DFT results

## monoclinic HfO2 (space group P21/c), palladium on the hafnium site, total magnetic moment 1 μB for q = +1 and 0 μB for q = 0
HISS results
remark: the host also self-traps holes; such barriers missed their lab check, and real ones can be far lower
E_b,p (classical, CC diagram, q = 0 before capture): 0.00 eV
hole capture barrier from Marcus theory (initial charge state 0): 0.00 eV